Calculated properties

| Formula | System | Functional | Remark | E$_{B}$(Si 2p) relative to E$_{VBM}$(Si), calibrated to one measured peak [eV] |
|---|---|---|---|---|
| SiO$_{2}$/Si(001) (model 2) | mean line of the regular Si atoms inside the Si in a stack | r2SCAN ΔSCF on HSE06 geometries | one small model of the interface | 99.29 |